DFT results

| crystal | space group | functional | result |
|---|---|---|---|
| V4O7F5 | P1 | r²SCAN+U | Pugh's ratio B/G 0.64; longitudinal sound velocity 4.76 km/s; transverse acoustic velocity 3.38 km/s; mean sound speed 3.66 km/s; ΘD 472 K; minimum lattice thermal conductivity κ_min 1.2 W m-1 K-1 |
| Ta-Ni-Sn compound Ta6NiSn2 | #189 | r2SCAN | Ta 5d PDOS at EF (states/eV/Ta atom) 0.60; Ni 3d PDOS at EF (states/eV/Ni atom) 0.54; Sn 5s PDOS at EF (states/eV/Sn atom) 0.014; Sn 5p PDOS at EF (states/eV/Sn atom) 0.060 |
| CsCm(SeO4)2 | #147 | r2SCAN | m* of holes parallel to the (001) plane 12 m_0 |
| AuSn2Se | R-3m | r²SCAN+rVV10 | average net Bader charge per Au atom -0.87 e; average net Bader charge per Sn atom 0.84 e; average net Bader charge per Se atom -0.81 e |
| GaCu2BS4 | #82 | r²SCAN+SOC | r2SCAN band gap with spin-orbit coupling 2.19 eV |
| HgCu2SiSe4 | #31 | HSE06 | calculated smallest valence-to-conduction band separation at the same k-point 1.05 eV; calculated E_gap with SO coupling 0.99 eV; calculated Eg^dir (with SOC) 0.99 eV |
| YWO4 (yttrium tungsten oxide) | #5 | r²SCAN+U | maximum sphere-projected spin moment 0.83 μB |
| RbK3Na2As2 (rubidium potassium sodium arsenide) | #156 | r²SCAN+rVV10 | per-atom electron population of the occupied Rb(4p) states 6.0; VBM-referenced center of mass of the occupied Rb 4p partial DOS -11.95 eV; per-atom electron population of the occupied K(3p) states 6.0; VBM-referenced center of mass of the occupied K 3p partial DOS -14.75 eV; per-atom electron population of the occupied As(4s) states 1.8; VBM-referenced center of mass of the occupied As 4s partial DOS -8.61 eV |